TiVO4 (space group Pmc21, orthorhombic) / DFT-PBEsol / total magnetic moment per atom 0.16 μB/atom
Mg2GaSbN4 (space group Pmn21, orthorhombic), Au_Mg defect, sublattice concentration 1/8 / DFT (LDA) / total magnetization of the cell 0.997 μ_B / largest local magnetic moment (spin contribution) 0.295 μ_B
In2Bi3Sb (space group P-6m2, hexagonal) / DFT-PBEsol / average DOS within approximately ±0.4 eV of the Fermi level 0.539 states/eV per atom
Ni6Zn2Ge, (10-10) film, about 12 Å thick (on the ordered crystal's own axes), with Au for the outermost Ni / HISS / average DOS within approximately ±0.2 eV of the Fermi level 0.385 states/eV per atom
TaCrAlC (space group P63mc, hexagonal), (10-10)-oriented surface, slab thickness = 7.7 Å / DFT-PBEsol / surface energy γ 3.12 J m⁻²
Sc4SnGeN (space group Cmcm, orthorhombic) / DFT-HSE06 (remark: doubtful: it includes the strain energy of another functional's geometry) / formation energy referenced to the I4/mmm phases of Sc4Sn2N and Sc4Ge2N 17.47 meV atom⁻¹
Ti2NbSn (space group P4/mmm), Mo substituting for Ti, 1 in 16 / DFT-HSE06 / average DOS within approximately ±0.4 eV of the Fermi level 0.588 states/eV per atom
Cs2MnSnTe4 (space group P-1, triclinic), Cu_Mn defect, sublattice concentration 1/4 / DFT-r2SCAN / cell parameter a 6.871 Å / b 8.296 Å / c 13.69 Å / average of the 4 shortest interatomic distances from the doping site 2.638 Å / change in average atomic volume -0.988 %
La6Ni2In2SbS13 (space group P3, trigonal) / optB88-vdW (remark: not the ground state) / largest local magnetic moment (spin contribution) 1.159 μ_B
CaAl2Te4 (space group P4/nbm) / DFT-r2SCAN / harmonic mean of the directional hole effective masses 0.510 m_e
AgZn2AlSe4 (space group I-42m, tetragonal), (100)-oriented surface, slab thickness = 8.6 Å / DFT-r2SCAN / electron affinity (EA) 4.38 eV
AgCuZn2 (space group R-3m), (11-20) surface, 6.9 Å film / DFT-PBEsol / mean distance to the closest neighbouring atom 2.542 Å / slab thickness between the outermost nuclei 5.757 Å / shortest interatomic contact 2.422 Å
La4AsTe3 (space group R-3m, rhombohedral), V_Te⁰ defect (site 2 of 2), 32 atoms per supercell, pure elements as reference / DFT-PBEsol / energy of formation 3.99 eV
RhGaSb (space group F-43m, cubic) / DFT-PBEsol / minimum optical phonon frequency ω_min at the Γ point (imaginary modes negative) 144.0 cm-1
TaNb3C5 (space group Cm) / PET-OMat-S (machine-learned potential) / bulk modulus 237 GPa
Y2VIr3 (space group R-3m, rhombohedral) / optB88-vdW / average DOS within approximately ±0.4 eV of the Fermi level 0.591 states/eV per atom